compound, symmetry, system, theory, remark, result, experimental value
Ru7Hf4As6, "P21/m, monoclinic", -, r²SCAN, -, formation energy -0.62 eV/atom, -
delafossite RhCuO2, -, "gap: HSE06, wavelength: 193, period: 100, width: 30, height: 150", "Meep, on r2SCAN with the gap of HSE06", -, wire-grid extinction ratio at 193 nm 12.7 dB; wire-grid transmittance at 193 nm 24 %, -
irarsite (IrAsS), P213, -, HSE06, -, formation energy -0.78 eV/atom, -
Mn4B6O13, "I-43m, cubic", temperature: 300, r2SCAN+U, without scattering by spins, lattice thermal conductivity in its best direction at 300 K by the Boltzmann equation in r2SCAN+U 17.37 W/(m K); mean lattice thermal conductivity with one isotope of each element at 300 K by the Boltzmann equation in r2SCAN+U 17.48 W/(m K); lattice thermal conductivity along a at 300 K by the Boltzmann equation in r2SCAN+U 17.37 W/(m K); lattice thermal conductivity along b at 300 K by the Boltzmann equation in r2SCAN+U 17.37 W/(m K); lattice thermal conductivity along c at 300 K by the Boltzmann equation in r2SCAN+U 17.37 W/(m K), -
PdBa4As2, "Cc, monoclinic", -, HSE06, -, computed band gap 1.38 eV, -
CoCrB3, "Cmcm, orthorhombic", -, r²SCAN, -, volume 7.7 Å³/atom, -
PtGa2O5, C2/m, temperature: 300, "Boltzmann equation in PET-MAD, on a structure that the potential relaxed and DFT didn't", -, share of the lattice thermal conductivity that is tunnelling between modes at 300 K by the Boltzmann equation in a learned potential 1.71 %; share of the heat-carrying phonons' scattering that is by four-phonon collisions at 300 K by the Boltzmann equation in a learned potential 6.2 %; free path beyond which half of the heat is carried at 300 K by the Boltzmann equation in a learned potential 51.4 nm; lattice thermal conductivity along a at 300 K by the Boltzmann equation in a learned potential 5.97 W/(m K); lattice thermal conductivity along b at 300 K by the Boltzmann equation in a learned potential 28.57 W/(m K); lattice thermal conductivity along c at 300 K by the Boltzmann equation in a learned potential 10.05 W/(m K), -
Ti2ZrB4C, "R-3m, rhombohedral", spin-orbit: if heavy, r²SCAN, -, "phonon-limited resistivity at 300 K along the best direction in r2SCAN, with any correction for spin-orbit coupling 6.33 μΩ cm; ratio of the highest to the lowest resistivity by direction in r2SCAN, with any correction for spin-orbit coupling 1.14; phonon-limited resistivity at 77 K by Ziman's formula in r2SCAN, with any correction for spin-orbit coupling 0.23 μΩ cm; rise of the phonon-limited resistivity with temperature at 300 K in r2SCAN, with any correction for spin-orbit coupling 0.540 % per K; Drude lifetime of the electrons at 300 K in r2SCAN, with any correction for spin-orbit coupling 50.1 fs; plasma energy in r2SCAN, with any correction for spin-orbit coupling 3.85 eV", -
Ti2Cu2O5, "C2/m, monoclinic", -, r2SCAN+U, -, bulk modulus 112 GPa, -
ζ-V2O5, -, temperature: 300, HSE06, -, lattice thermal conductivity along c at 300 K by the Boltzmann equation in HSE06 3.64 W/(m K), V2O5 (Pmmn): thermal conductivity 4.4 W/(m K) (298 K)
Mg3K2Te4, "Cm, monoclinic", -, r2SCAN+rVV10, -, volume 35.0 Å³/atom, -
GaBa3N3, "P63/m, hexagonal", -, HSE06, -, computed least direct gap 1.29 eV; computed band gap with spin-orbit coupling 1.17 eV, -
ScRuZnH6, F-43m, -, r²SCAN, -, net magnetic moment 0.00 μB/atom, -
AlSb, "Pm-3n, cubic", -, r²SCAN, -, density 3.37 g/cm³; energy above competing phases 194 meV/atom; cohesive energy 3.14 eV/atom, "AlSb (F-43m): density 4.26 g/cm³ (300 K); AlSb (ZnS type, F-43m): cohesive energy 160 kcal/mol (atomization enthalpy at 298 K, thermochemical cycle)"
Sn5CdRh4NbSc4Li5, "I-4, tetragonal", -, r2SCANh, without LO-TO splitting, highest zone-center phonon frequency 404 cm-1, -
ordered Mg0.2Cd0.05Zn0.75Cu(01-15) surface, "R-3m, rhombohedral", -, r²SCAN, -, surface energy 1.20 J/m2, -
ordered Ca3Al2Sb3.75As0.25, "Pm, monoclinic", -, r²SCAN, -, net magnetic moment 0.00 μB/atom, -
Sn7TiO16, "Immm, orthorhombic", -, G0W0 with spin-orbit coupling, -, computed band gap 3.74 eV, -
Sc3SiS2(150) surface, "Immm, orthorhombic", -, r²SCAN, -, work function 3.24 eV, -
In7BiSb2Te6, "P3m1, trigonal", -, HSE06, -, computed least direct gap 0.30 eV; density 5.55 g/cm³; energy above competing phases 28 meV/atom, -
Tb6IrSe5, C2/m, -, r²SCAN, 4f moments left out, net magnetic moment 0.00 μB/atom, -
Al2ZnSiN4, "P21, monoclinic", -, r²SCAN, -, lattice thermal conductivity in its best direction at 300 K by the Boltzmann equation in r2SCAN 64.67 W/(m K), -
YSi3O, "P-3m1, trigonal", -, r2SCAN+rVV10, -, volume 18.3 Å³/atom, -
ordered Sn2SiTe0.25Se1.25S2.5, "P1, triclinic", -, r²SCAN, -, volume 27.1 Å³/atom, -
ordered RbInTe0.5S1.5, "Fmm2, orthorhombic", -, "Meep, on r2SCAN+rVV10 with the gap of HSE06", -, wire-grid extinction ratio at 193 nm 32.7 dB; wire-grid transmittance at 193 nm 26 %, -
La6TeO12, "R-3, rhombohedral", -, r²SCAN, -, bulk modulus 129 GPa, -
Sn2PbRh3(11-21) surface, "P-62m, hexagonal", -, r²SCAN, -, surface energy 1.38 J/m2, -
AlGa2Fe2N5, "I-4m2, tetragonal", -, HSE06, -, computed band gap 2.29 eV, -
WNiSe2Cl2, "P3m1, trigonal", temperature: 300, r2SCAN+rVV10, -, share of the heat-carrying phonons' scattering that is by four-phonon collisions at 300 K by the Boltzmann equation in r2SCAN 5.3 %; free path beyond which half of the heat is carried at 300 K by the Boltzmann equation in r2SCAN 75.7 nm, -
TiNi8Ga3, Immm, -, r²SCAN, -, density 8.76 g/cm³; energy above competing phases 27 meV/atom; cohesive energy 4.57 eV/atom; states at Fermi level 0.44 per eV per atom, -
AlZnCuAgSe4, "I-4, tetragonal", -, r2SCAN+rVV10, -, least plasma energy over polarisations 2.23 eV; ratio of the second-greatest to the greatest of the three principal plasma energies 1; share of sunlight that a flat surface absorbs 75 %; transmittance of daylight through a film 10 nm thick 90 %; plasmonic quality −ε1/ε2 at 1064 nm 0.56; reflectance at 1064 nm 44 %, -
LiPbZrVO6, R3, -, DD-RSH-CAM with spin-orbit coupling, -, computed excess of the least direct gap over the band gap by DD-RSH-CAM 0.28 eV, -